Simulation summary

transition-state theory on ωB97M-V//r²SCAN+rVV10 predicts that the reaction Ru(tmm)(CO)3 → Ru(tmm)(CO)2* + CO (Ru(tmm)(CO)3 = tricarbonyl(trimethylenemethane)ruthenium) at a full inhibitor layer of (dimethylamino)dimethyl(octyl)silane (bound by SiMe2(nOct)(NMe2) + H* → SiC10H23* + C2H7N; 2.8 per nm²) on amorphous SiO2 with 4.1 OH per nm² (1.45 nm² cell, gas at 10 Pa) (remark: not checked against measurements; from a constrained structure, not a true saddle; one patch of a glass that a learned potential made; the final products' energy is unknown; the slab has a lower form; with estimated vibrations) has a common logarithm of the net per-site reaction rate in s⁻¹ at 150 °C, competition from other reactions ignored of -38.2, a common logarithm of the net per-site reaction rate in s⁻¹ at 250 °C, competition from other reactions ignored of -31.2 and a common logarithm of the net per-site reaction rate in s⁻¹ at 350 °C, competition from other reactions ignored of -26.5.
optB88-vdW//r²SCAN+rVV10 predicts that the reaction MoCl5 → MoCl5* (between the inhibitors) at a full inhibitor layer of (dimethylamino)trimethylsilane (bound by SiMe3(NMe2) → SiC5H14N* + ½ H2; 1.9 per nm²) on bare Ir(111) (1.59 nm² cell) (remark: not checked against measurements; the inhibitors move aside, over an unknown barrier) has a reaction energy from the separated reactants to the adsorbed products of -2.57 eV.
transition-state theory on r²SCAN+rVV10 predicts that the reaction Hf(NMe2)4 → C8H23HfN4* + H* (by C-H scission; Hf(NMe2)4 = tetrakis(dimethylamido)hafnium) at a full inhibitor layer of butanoic acid (bound by nPrCOOH → C4H7O2* + ½ H2; 6.1 per nm²), less one molecule per cell, on pristine Cu(111) (cell footprint 1.48 nm², gas pressure set to 10 Pa) (remark: not checked against measurements; a product has no bond to the surface, and might desorb; an unconfirmed saddle; assumes that the H is carried off; the inhibitors move aside, over an unknown barrier; with estimated vibrations) has a common logarithm of the net per-site reaction rate in s⁻¹ at 150 °C, competition from other reactions ignored of -25.9, a common logarithm of the net per-site reaction rate in s⁻¹ at 250 °C, competition from other reactions ignored of -22.0 and a common logarithm of the net per-site reaction rate in s⁻¹ at 350 °C, competition from other reactions ignored of -19.3.
transition-state theory on HSE06-D3(BJ)//r²SCAN+rVV10 gives tetrakis(dimethylamido)hafnium adsorbed on a full inhibitor layer of 1,2,4-triazole (bound by triazole + OH* → C2H2N3* + H2O; 4.2 per nm²), less one molecule per cell, on a-HfO2 with an OH site density of 6.7 sites/nm² (slab cell with a surface area of 1.19 nm²) (remark: not checked against measurements; one patch of a glass that a learned potential made; with estimated vibrations) a log10(k_des/s⁻¹) for molecular desorption at 150 °C of 11.0.
transition-state theory on optB88-vdW//r²SCAN+rVV10 predicts that RuO4 adsorbed on a full inhibitor layer of methanesulfonic acid (bound by MeSO3H → CH3SO3* + ½ H2; 5.6 per nm²) on clean TiN(100) surface (cell footprint 1.78 nm², gas pressure set to 10 Pa) (remark: not checked against measurements; its electronic state is in doubt; the adsorbed precursor is ionized, so this holds only at about one per cell; with estimated vibrations) has a log10(equilibrium coverage) of the molecularly adsorbed species at 250 °C, as a fraction of sites and with reactions neglected of -5.0.
r²SCAN+rVV10 gives H2O adsorbed on a full inhibitor layer of octylphosphonic acid (bound by OctPO3H2 → PC8H18O3* + ½ H2; 5.4 per nm²) on bare W(110) (1.48 nm² cell) a change in the surface-normal dipole moment per cell on adsorption, positive if its positive end is on the vacuum side of -0.02 e Å, an adsorbate-induced work function shift of 0.02 eV, a shift in the adsorption energy due to zero-point vibrations of 0.12 eV and a harmonic-limit adsorption entropy at 250 °C, 1 bar of -176 J/(mol K).
transition-state theory on r²SCAN+rVV10 gives the reaction Ru(EtCp)2 → C14H17Ru* + H* (by C-H scission, with the H going to the surface's O; Ru(EtCp)2 = bis(ethylcyclopentadienyl)ruthenium) at a full inhibitor layer of (dimethylamino)trimethylsilane (bound by SiMe3(NMe2) → SiC3H9* + C2H6N*; 1.1 per nm²) on (2×2)-O/Ru(0001) with 1/4 ML of O at hcp sites (cell footprint 1.76 nm², gas pressure set to 10 Pa) (remark: not checked against measurements; from a constrained structure, not a true saddle; the inhibitors move aside, over an unknown barrier; the product can fall back, so it assumes a further step that takes 1 s; with estimated vibrations) a common logarithm of the net per-site reaction rate in s⁻¹ at 150 °C, competition from other reactions ignored of -21.4, a common logarithm of the net per-site reaction rate in s⁻¹ at 250 °C, competition from other reactions ignored of -20.0 and a common logarithm of the net per-site reaction rate in s⁻¹ at 350 °C, competition from other reactions ignored of -19.1.
transition-state theory on r²SCAN+rVV10 gives the reaction [C6H6N]H* + HfCl4 → [C6H6N]HfCl3* + HCl at a full inhibitor layer of aniline (bound by aniline → aniline*; 1.8 per nm²) on pristine Pt(111) (cell footprint 1.67 nm², gas pressure set to 10 Pa) (remark: not checked against measurements; no saddle was found; the products lie above the transition state; with estimated vibrations) a common logarithm of the net per-site reaction rate in s⁻¹ at 150 °C, competition from other reactions ignored of -9.0.
r²SCAN+rVV10 predicts that H2 adsorbed on AlN(0001), with NH2 on three in four of the top Al atoms and NH3 on the rest, carrying the product of Mo(PhEt)2 → Mo(PhEt)* + PhEt (slab cell with a surface area of 1.00 nm²) (remark: not checked against measurements; its electronic state is in doubt; the polar slab has an unscreened field; the precursor's own reaction is doubtful) has a molecular ΔE_ads (negative for binding) of -0.08 eV.
r²SCAN+rVV10 predicts that the reaction Ru(PhEt)(Et-chd) → Ru(PhEt)* + Et-chd* (Ru(PhEt)(Et-chd) = (1-ethyl-1,4-cyclohexadiene)(ethylbenzene)ruthenium) on pristine Co(0001) (slab cell with a surface area of 1.47 nm²) (remark: this method missed its lab check on barriers; from a constrained structure, not a true saddle; the adsorbed molecule has a nearly broken bond) has an E_TS − E_IS, with the adsorbed state as initial state (IS) of 0.95 eV.
transition-state theory on r²SCAN+rVV10 gives the reaction Hf(MeCp)2Me2 → HfC13H17* + CH3* (Hf(MeCp)2Me2 = dimethylbis(methylcyclopentadienyl)hafnium) on OH-terminated a-MoO3 (4.1 OH/nm²) as a model for molybdenum native oxide (cell footprint 1.46 nm², gas pressure set to 10 Pa) (remark: this method missed its lab check on sticking probabilities; a higher saddle may lie on the way; a spin crossing wasn't calculated; its electronic state is in doubt; one patch of a glass that a learned potential made; the path was followed in a higher electronic state; the product isn't quite the equation's; with estimated vibrations) a common logarithm of the net per-site reaction rate in s⁻¹ at 150 °C, competition from other reactions ignored of -0.1, a common logarithm of the net per-site reaction rate in s⁻¹ at 250 °C, competition from other reactions ignored of -0.4, a common logarithm of the net per-site reaction rate in s⁻¹ at 350 °C, competition from other reactions ignored of -0.6 and a common logarithm of the net per-site reaction rate in s⁻¹ at 450 °C, competition from other reactions ignored of -0.7.
optB88-vdW//r²SCAN+rVV10 gives the reaction O-H* + Ru(EtCp)(dmpd) → O-Ru(dmpd)* + EtCpH (Ru(EtCp)(dmpd) = (2,4-dimethylpentadienyl)(ethylcyclopentadienyl)ruthenium) on hydroxylated m-ZrO2(-111) with 4.5 × 10¹⁴ bridging OH/cm² (slab cell with a surface area of 1.33 nm²) (remark: not checked against measurements) a reaction energy from the separated reactants to the adsorbed products of -0.18 eV, an overall reaction energy, separated reactants to separated products of 1.46 eV and an energy cost of desorbing the volatile by-product of 1.64 eV.
transition-state theory on optB88-vdW//r²SCAN+rVV10 predicts that the reaction Ru(C5H5)(CO)2* + H2 → RuH(C5H5)(CO)2* + H* (with that H on an atom that held the fragment) on product state of O-H* + RuCpEt(CO)2 → O-Ru(C5H5)(CO)2* + C2H6 on amorphous TiO2 with 4.1 OH per nm² (cell footprint 1.46 nm², gas pressure set to 10 Pa) (remark: not checked against measurements; a by-product's leaving isn't counted; a product has no bond to the surface, and might desorb; one patch of a glass that a learned potential made; other bonds change too; the product can fall back, so it assumes a further step that takes 1 s) has a common logarithm of the net per-site reaction rate in s⁻¹ at 150 °C, competition from other reactions ignored of -11.2, a common logarithm of the net per-site reaction rate in s⁻¹ at 250 °C, competition from other reactions ignored of -8.4, a common logarithm of the net per-site reaction rate in s⁻¹ at 350 °C, competition from other reactions ignored of -7.6 and a common logarithm of the net per-site reaction rate in s⁻¹ at 450 °C, competition from other reactions ignored of -7.9.
r²SCAN+rVV10 predicts that H2O adsorbed on a full inhibitor layer of aniline (bound by aniline + OH* → C6H6N* + H2O; 3.8 per nm²) on model Ru native oxide: disordered RuO2 overlayer on Ru(0001), 3.8 OH per nm² (slab cell with a surface area of 1.57 nm²) (remark: this method missed its lab check on layers' densities and losses; its electronic state is in doubt; one patch of a glass that a learned potential made) has a molecular ΔE_ads (negative for binding) of -1.26 eV.
transition-state theory on rev-vdW-DF2//r²SCAN+rVV10 predicts that tetrakis(dimethylamido)hafnium adsorbed on a full inhibitor layer of butanethiol (bound by BuSH → C4H9S* + ½ H2; 7.0 per nm²) on pristine Rh(111) (cell footprint 0.99 nm², gas pressure set to 10 Pa) (remark: not checked against measurements; its electronic state is in doubt; r2SCAN+rVV10's magnetism here may be an artefact; with estimated vibrations) has a log10(equilibrium coverage) of the molecularly adsorbed species at 250 °C, as a fraction of sites and with reactions neglected of -12.0.
HSE06-D3(BJ)//r²SCAN+rVV10 predicts that the reaction Si-H* + Ru(tmm)(CO)3 → Si-Ru(CO)3(tmm·H)* (Ru(tmm)(CO)3 = tricarbonyl(trimethylenemethane)ruthenium) at a full inhibitor layer of (dimethylamino)trimethylsilane (bound by SiMe3(NMe2) + H* → SiC3H9* + C2H7N; 3.4 per nm²) on OH/H-terminated Si(100)-(2×1) (one of each per dimer, all OH on the same side of the dimer row) (slab cell with a surface area of 1.18 nm²) (remark: not checked against measurements; a surface atom is drawn up, over an unknown barrier; an electron may have moved between the precursor and the surface; from a constrained structure, not a true saddle; its electronic state is in doubt; other bonds change too) has an E_TS relative to the separated reactants of 6.23 eV, an E_TS − E_IS, with the adsorbed state as initial state (IS) of 6.65 eV and a transition-state energy difference between the inhibited and uninhibited surfaces (inhibited − uninhibited, each at its best site) of 5.16 eV.
optB88-vdW//r²SCAN+rVV10 predicts that the reaction C2H5S* → C2H4 + SH* at a full inhibitor layer of diethyl disulfide (bound by Et2S2 → 2 C2H5S*; 2.6 per nm²) on bare Mo(110) (1.54 nm² cell) (remark: r2SCAN+rVV10 missed its lab check on layers' densities and losses; from a constrained structure, not a true saddle; the saddle may be that of another motion) has a kinetic barrier of 1.09 eV.